DFT results

1. In(001) (I4/mmm)/TaGe2(10-10) (P6222): r²SCAN+rVV10 W_sep 1.83 J/m², shortest distance across the interface 2.84 Å, V_CPD 0.0783 eV
2. V3Sn(100) (Pm-3n)/MgCN2(01-12) (R-3m): r²SCAN+rVV10 (remark: this method failed a lab check: work of separation) W_sep 1.08 J/m²
3. Ni5Ge3(100) (C2)/Y2SiO5(10-1) (C2/c): r²SCAN+rVV10 (remark: this method failed a lab check: work of separation) W_sep 1.36 J/m²
4. Cd(0001)/Ti-terminated Ti2SC(0001) stack: r²SCAN+rVV10 W_sep 2.67 J/m², adhesion work (no more than twice the surface energy of the metal) 0.919 J/m², contact angle 0 deg, separation between the metal and substrate slabs 2.51 Å